Calculated properties

Ba3Sn2As4 (P21/c) by r2SCAN+rVV10 => net magnetization 0.00 Bohr magnetons per atom
K2Pt7In2Sn6 (P-3m1) by r2SCAN+rVV10 => net magnetization 0.00 Bohr magnetons per atom
Cu2SbS (P-3m1) by r²SCAN => net magnetization 0.00 Bohr magnetons per atom
AcTa3O9 (Pnma) by r²SCAN => net magnetization 0.00 Bohr magnetons per atom
YPd5As (P4/mmm) by r²SCAN => net magnetization 0.00 Bohr magnetons per atom
Ag2SiTe3 (Cc) by r²SCAN => net magnetization 0.00 Bohr magnetons per atom
Ba3Au3C16 (Pmm2) by r2SCAN+rVV10 => net magnetization 0.00 Bohr magnetons per atom
ZnGeWO6 (P312) by r²SCAN => net magnetization 0.00 Bohr magnetons per atom
Sr5Ge2Te2 (Cmce) by r2SCAN+rVV10 => net magnetization 0.00 Bohr magnetons per atom
BaSrCa5Bi2SiO6 (Cmcm) by PBEsol => net magnetization 0.00 Bohr magnetons per atom
ZnZr6N3 (P2_1/m) by r²SCAN => net magnetization 0.00 Bohr magnetons per atom
spessartine (Mn3Al2Si3O12) by r2SCAN+U (remark: the magnetic order is undecided) => net magnetization 0.00 Bohr magnetons per atom
SrTb3Sc2Mg2Ge4H3 (P4/nmm) by r²SCAN (remark: 4f moments left out) => net magnetization 0.00 Bohr magnetons per atom
Ca3Y4S8 (C2/m) by r²SCAN => net magnetization 0.00 Bohr magnetons per atom
NaBiNi2Te2 (P6_3/mmc) by r²SCAN (remark: the magnetic order is undecided) => net magnetization 0.03 Bohr magnetons per atom
PbPr3Mn4O12 (Pm) by r²SCAN (remark: 4f moments left out) => net magnetization 0.75 Bohr magnetons per atom